DFT results

[optB88-vdW//rev-vdW-DF2] Rh(PF3) on the Si-terminated RhSi(011) surface (MnP type, axes b < a < c) with a precoverage of 12.6 Si per nm², 1.58 nm² cell (remark: the same calculation in rev-vdW-DF2 missed its lab check on clean surfaces; the search may have missed a lower arrangement of the layer): formation energy ΔE_f with respect to solid rhodium and gaseous HF, PH3 and H2 = -3.95 eV, weakening of adsorption relative to the clean surface (positive if weaker) = -1.20 eV
[r2SCAN ΔSCF on r2SCAN+rVV10 geometries] bare (0001)-oriented β-Si3N4 surface, C atom (bonded to 3 H and N; C-N 1.45 Å; one of 3 alike) of intact adsorbed Zr(NEtMe)4, coverage 0.67 per nm² (remark: its lab check passed, but had no case like this; the surface is metastable, as it has a lower form; partly dissociated, with a bond stretched by over 18%): C 1s BE (vs. E_vac of the adsorbate-free surface, one-point calibration to experiment) = 291.20 eV
[GGA-PBEsol] bcc Mo Σ19 (116)[1-10] symmetric tilt grain boundary containing Pd, one solute atom per 0.61 nm² (remark: only its sign in r2SCAN was checked against measurements): free-surface minus interface segregation energy per solute atom (Rice-Wang, negative = embrittling), with the solute at its as-cleaved surface site = -0.53 eV
[HISS] β-gallium(III) oxide, vacancy-Ca pair (VGa–CaGa), on the Ga site with 4 O neighbours at a mean 1.84 Å and the Ga site with 6 O neighbours at a mean 2.00 Å, net spin 2 μB at charge +2 and 1 μB at charge +1, in a metastable form at charge +2 and +1 (remark: one charge is never the lowest (negative U); the same atoms are lower as another defect; may be a broken-symmetry spin state; the carrier changes its orbital on the way; the host also self-traps holes; such barriers missed their lab check, and real ones can be far lower): hole capture barrier E_b (classical, CCD, initial charge state q = +1) = 0.10 eV, Marcus barrier height for hole trapping at the defect with charge +1 = 0.10 eV